Simulation summary

According to HSE06+D3(BJ)//r²SCAN+rVV10, Mo_2 on clean Si(100)-p(2×2) with buckled dimers (before reaction with the surface) (remark: the same calculation in r2SCAN+rVV10 missed its lab check; may include a change of the surface itself; an atom lies within the surface; rests on an intact structure that is metastable against reacting with the surface; the program warned about an electronic state) has an energy of the heaped or upright form less the flat-lying form of 1.14 eV. According to GGA-PBEsol, Ni_4 on clean MgO(100) (before reaction with the surface) (remark: the same calculation in r2SCAN+rVV10 missed its lab check) has an energy of the heaped or upright form less the flat-lying form of -0.47 eV. According to r²SCAN+rVV10, a 4-atom In cluster on bare NiSi(010), in the setting Pnma, whose b is the shortest axis (before reaction with the surface) (remark: this method missed its lab check; a larger cell may hold a lower, longer shape; the thin slab distorts; the surface is metastable, as it has a lower form) has an energy of the heaped or upright form less the flat-lying form of 1.00 eV. At the r²SCAN+rVV10 level, In6 cluster adsorbed on monolayer MoS2 (before reaction with the surface) (remark: this method missed its lab check; a larger cell may hold a lower, longer shape) shows an energy of the heaped or upright form less the flat-lying form of 0.12 eV. At the HSE06+D3(BJ)//r²SCAN+rVV10 level, Ag6 cluster adsorbed on monolayer WS2 (before reaction with the surface) (remark: the same calculation in r2SCAN+rVV10 missed its lab check; the flat form isn't level) shows an energy of the heaped or upright form less the flat-lying form of -0.19 eV. At the HSE06+D3(BJ)//r²SCAN+rVV10 level, Mn_6/m-HfO2(-111) (clean surface) (before reaction with the surface) (remark: the same calculation in r2SCAN+rVV10 missed its lab check; the flat form isn't level) shows an energy of the heaped or upright form less the flat-lying form of 0.56 eV. At the r²SCAN+rVV10 level, Ir3 adsorbed on clean wurtzite ZnO(10-10) (before reaction with the surface) (remark: this method missed its lab check; a much lower form may have been missed; rests on an intact structure that is metastable against reacting with the surface; the flat form isn't level) shows an energy of the heaped or upright form less the flat-lying form of 0.72 eV. At the GGA-PBEsol level, Ti_5 on clean TaC(100) (before reaction with the surface) (remark: the same calculation in r2SCAN+rVV10 missed its lab check) shows an energy of the heaped or upright form less the flat-lying form of 0.03 eV. At the GGA-PBEsol level, Ni_6 on θ-TaN(0001) terminated by 1 ML NH at the next N sites (before reaction with the surface) (remark: the same calculation in r2SCAN+rVV10 missed its lab check; a lower flat form between the capping groups may have been missed; a larger cell may hold a lower, longer shape; rests on an intact structure that is metastable against reacting with the surface; the program warned about an electronic state; an idealized termination) shows an energy of the heaped or upright form less the flat-lying form of -3.37 eV. According to GGA-PBEsol, Pt ad-cluster of 3 atoms on Cu(100) (before reaction with the surface) (remark: the same calculation in r2SCAN+rVV10 missed its lab check) has an energy of the heaped or upright form less the flat-lying form of 2.15 eV. According to r²SCAN+rVV10, a cluster of 3 In atoms on α-cristobalite SiO2(101) with 4.9 surface F per nm² (before reaction with the surface) (remark: this method missed its lab check; rests on an intact structure that is metastable against reacting with the surface; the flat form isn't level) has an energy of the heaped or upright form less the flat-lying form of -0.03 eV. At the RPBE level, Au ad-cluster of 6 atoms on Al(111) (before reaction with the surface) (remark: the same calculation in r2SCAN+rVV10 missed its lab check; a larger cell may hold a lower, longer shape) shows an energy of the heaped or upright form less the flat-lying form of 0.39 eV. At the rev-vdW-DF2 level, a 5-atom W cluster on monolayer h-BN (unreacted with the surface) (remark: the same calculation in r2SCAN+rVV10 missed its lab check) shows an energy of the heaped or upright form less the flat-lying form of -2.26 eV. At the RPBE level, W ad-cluster of 5 atoms on Ru(0001) (before reaction with the surface) (remark: the same calculation in r2SCAN+rVV10 missed its lab check) shows an energy of the heaped or upright form less the flat-lying form of 0.75 eV. At the r²SCAN+rVV10 level, a 3-atom rhodium nucleus on the graphene surface (before reaction with the surface) (remark: this method missed its lab check) shows an energy of the heaped or upright form less the flat-lying form of 0.12 eV. According to GGA-PBEsol, Ta_4 adsorbed on pristine β-Mo2N(001) (before reaction with the surface) (remark: the same calculation in r2SCAN+rVV10 missed its lab check; rests on an intact structure that is metastable against reacting with the surface) has an energy of the heaped or upright form less the flat-lying form of 2.45 eV. According to HSE06+D3(BJ)//r²SCAN+rVV10, Rh2 cluster adsorbed on monolayer MoTe2 (before reaction with the surface) (remark: the same calculation in r2SCAN+rVV10 missed its lab check; an atom lies within the surface; a much lower form may have been missed) has an energy of the heaped or upright form less the flat-lying form of -1.28 eV. At the rev-vdW-DF2 level, the Mo_4 cluster supported on bare rutile TiO2(110) (before reaction with the surface) (remark: the same calculation in r2SCAN+rVV10 missed its lab check; depends on the slab's thickness) shows an energy of the heaped or upright form less the flat-lying form of 0.20 eV. According to rev-vdW-DF2, a 4-atom Cu cluster on monolayer 1T-PtSe2 (unreacted with the surface) (remark: the same calculation in r2SCAN+rVV10 missed its lab check) has an energy of the heaped or upright form less the flat-lying form of 0.17 eV. At the HSE06+D3(BJ)//r²SCAN+rVV10 level, W_4/α-MoO3(010) (clean surface) (before reaction with the surface) (remark: the same calculation in r2SCAN+rVV10 missed its lab check; an atom lies within the surface; a larger cell may hold a lower, longer shape; rests on an intact structure that is metastable against reacting with the surface; the program warned about an electronic state; the flat form isn't level) shows an energy of the heaped or upright form less the flat-lying form of -0.91 eV. According to RPBE, a 4-atom Ir cluster on Rh(111) (unreacted with the surface) (remark: the same calculation in r2SCAN+rVV10 missed its lab check) has an energy of the heaped or upright form less the flat-lying form of 0.50 eV. According to r²SCAN+rVV10, a 4-atom Mo cluster on bare C54-TiSi2(001) (unreacted with the surface) (remark: this method missed its lab check; rests on an intact structure that is metastable against reacting with the surface; the thin slab distorts; the surface is metastable, as it has a lower form) has an energy of the heaped or upright form less the flat-lying form of 2.31 eV. At the rev-vdW-DF2 level, a 6-atom Pd cluster on bare α-Al2O3(0001) (unreacted with the surface) (remark: the same calculation in r2SCAN+rVV10 missed its lab check; the flat form isn't level) shows an energy of the heaped or upright form less the flat-lying form of -0.09 eV. According to GGA-PBEsol, a cluster of 2 Mo atoms on TiN(111) where the next N layer is replaced in full by NH (before reaction with the surface) (remark: the same calculation in r2SCAN+rVV10 missed its lab check; rests on an intact structure that is metastable against reacting with the surface; an idealized termination) has an energy of the heaped or upright form less the flat-lying form of 1.22 eV. At the rev-vdW-DF2 level, Cu_4 on clean GaAs(110) (before reaction with the surface) (remark: the same calculation in r2SCAN+rVV10 missed its lab check; an atom lies within the surface; rests on an intact structure that is metastable against reacting with the surface; the flat form isn't level) shows an energy of the heaped or upright form less the flat-lying form of -0.06 eV. According to r²SCAN+rVV10, a 6-atom Bi cluster on the bare (001) surface of tetragonal, β-Mo2N-type W2N (before reaction with the surface) (remark: this method missed its lab check; a larger cell may hold a lower, longer shape; the program warned about an electronic state; the slab's magnetism may be an artefact; the surface is metastable, as it has a lower form) has an energy of the heaped or upright form less the flat-lying form of 2.61 eV. At the GGA-PBEsol level, Sb_3 on clean GaN(10-10) (before reaction with the surface) (remark: the same calculation in r2SCAN+rVV10 missed its lab check) shows an energy of the heaped or upright form less the flat-lying form of 1.32 eV. According to rev-vdW-DF2, a 3-atom copper cluster supported on β-Si3N4(10-10) bearing 4.5 NH2 and 4.5 NH per square nanometre (before reaction with the surface) (remark: the same calculation in r2SCAN+rVV10 missed its lab check; may include a change of the surface itself) has an energy of the heaped or upright form less the flat-lying form of 0.05 eV. According to RPBE, Cu_3 on clean RuAl(110) (before reaction with the surface) (remark: the same calculation in r2SCAN+rVV10 missed its lab check) has an energy of the heaped or upright form less the flat-lying form of 0.97 eV. At the GGA-PBEsol level, Cu4 cluster adsorbed on monolayer MoSe2 (before reaction with the surface) (remark: the same calculation in r2SCAN+rVV10 missed its lab check) shows an energy of the heaped or upright form less the flat-lying form of 0.04 eV. At the r²SCAN+rVV10 level, a 6-atom Mo cluster on Ti(0001) (unreacted with the surface) (remark: this method missed its lab check; rests on an intact structure that is metastable against reacting with the surface; the slab's magnetism may be an artefact) shows an energy of the heaped or upright form less the flat-lying form of 0.60 eV. At the r²SCAN+rVV10 level, a 4-atom Au cluster on Mo(110) (unreacted with the surface) (remark: this method missed its lab check; a larger cell may hold a lower, longer shape) shows an energy of the heaped or upright form less the flat-lying form of 0.95 eV.